Simulation summary

Crystal, Case, Functional, Remark, Electron affinity [eV]
GaS, "sheet, two layers, parallel, S over S", HSE06@PBE, -, 3.61
WSeTe, "two-dimensional (2D) nanosheet, two layers, parallel, Se over Te", r²SCAN, doubtful, 3.18
GaSe, "sheet, two layers, parallel, Se over Ga", LDA, -, 4.10
ZrNBr, "sheet, two layers, turned 180°, Br over Br", LDA, -, 4.95
indium(II) selenide, "two-dimensional (2D) nanosheet, two layers, parallel, Se over a hollow", r2SCAN+rVV10, -, 4.44
tungsten telluride, "two-dimensional (2D) nanosheet, two layers, turned 180°, Te over a hollow", rev-vdW-DF2, -, 3.81
WS2, "sheet, two layers, parallel, S over W", HSE06@PBE, doubtful, 3.60
molybdenum(IV) telluride, "two-dimensional (2D) nanosheet, two layers, turned 180°, Te over Mo", LDA, -, 4.12
InGaSeTe, "two-dimensional (2D) nanosheet, two layers, parallel, Se over a hollow", LDA, doubtful, 4.68
molybdenum(IV) sulfide, two-dimensional (2D) nanosheet, optB88-vdW, -, 4.39
tin(IV) sulfide, "two-dimensional (2D) nanosheet, two layers, parallel, S over S", r2SCAN+D3(BJ), -, 5.19
bismuth trisulfide, "two-dimensional (2D) nanosheet, two layers, parallel, S over Bi", PBE+D3(BJ), -, 5.27
BiSbSeTe2, "two-dimensional (2D) nanosheet, two layers, turned 180°, Te over Te", PBE+D3(BJ), doubtful, 4.96
tin(IV) selenide, "two-dimensional (2D) nanosheet, two layers, parallel, Se over Sn", r²SCAN, -, 5.43
InGaSe2, "two-dimensional (2D) nanosheet, two layers, turned 180°, Se over a hollow", HSEsol, doubtful, 4.49
ZrS2, sheet, r2SCAN+rVV10, -, 5.31
InGaTe2, "two-dimensional (2D) nanosheet, two layers, turned 180°, Te over Te", HSE06@PBE, doubtful, 3.81
MoSTe, "two-dimensional (2D) nanosheet, two layers, parallel, S over a hollow", PBE+D3(BJ), doubtful, 3.29
BiSbSe3, "two-dimensional (2D) nanosheet, two layers, turned 180°, Se over Se", LDA, -, 5.32